- GeSb₂Se₄ (I4̄m2): rVV10 formation energy from the elements -0.2 eV atom⁻¹
- CdPbTe₂ (P3m1): PET-OMat-S (machine-learned potential) formation energy from the elements -0.4 eV atom⁻¹